First-principles data

compound	system	functional	remark	result
transition-state structure for H diffusing into the Ru(10-10) slab	the most weakly bound atom of an adsorbed layer of 14.4 H atoms/nm² (10 per cell), with the others left on the surface, between its most stable site up to 2.15 Å deep and that 2.15 to 4.3 Å deep	rev-vdW-DF2	-	H vib. freq. (fixed host, lower of 2 modes ⊥ to path) 1790 cm⁻¹; H vibrational frequency (higher of two transverse modes, frozen lattice) 1838 cm⁻¹
interstitial hydrogen in the subsurface region of stepped Rh(211)	1.4 H atoms/nm², most stable site 2.15 to 4.3 Å deep	rev-vdW-DF2	-	lowest of the three vibrational frequencies of H (host atoms fixed) 582 cm⁻¹; middle of the three vibrational frequencies of H (host atoms fixed) 594 cm⁻¹; largest of the three hydrogen vibration frequencies in the rigid-lattice approximation 619 cm⁻¹
an extra H atom in amorphous Ta75Si25	in one cell, at the most stable site, with nearby atoms Ta 1.96, Ta 1.96, Ta 2.03, Ta 2.04 Å away	r2SCAN	a learned potential made the glass	lowest of the three H vibrational frequencies with host atoms fixed 1024 cm⁻¹; H vibrational frequency (host atoms fixed, middle of three modes) 1193 cm⁻¹; highest of the three local vibrational mode (LVM) frequencies of H in the frozen host 1318 cm⁻¹
transition-state structure for H diffusing into the Pt(111) slab	the most weakly bound atom of an adsorbed layer of 10.6 H atoms/nm² (5 per cell), with the others left on the surface, between its most stable site up to 2.15 Å deep and that 2.15 to 4.3 Å deep	rev-vdW-DF2	-	H vib. freq. (fixed host, lower of 2 modes ⊥ to path) 1337 cm⁻¹; H vibrational frequency (higher of two transverse modes, frozen lattice) 1346 cm⁻¹
H/ZrSi2(021) (Si-terminated surface)	axes c < a < b, the most weakly bound atom of an adsorbed layer of 9.8 H atoms/nm² (6 per cell), with the others left on the surface, most stable site	rev-vdW-DF2	-	lowest of the three vibrational frequencies of H (host atoms fixed) 463 cm⁻¹; middle of the three vibrational frequencies of H (host atoms fixed) 606 cm⁻¹; largest of the three hydrogen vibration frequencies in the rigid-lattice approximation 1993 cm⁻¹
transition state for diffusion of H into the N-terminated ε-TaN(10-11) surface	1.2 H atoms/nm², between its most stable site on the surface and that up to 2.15 Å deep	rev-vdW-DF2	-	H vib. freq. (fixed host, lower of 2 modes ⊥ to path) 1581 cm⁻¹; H vibrational frequency (higher of two transverse modes, frozen lattice) 1941 cm⁻¹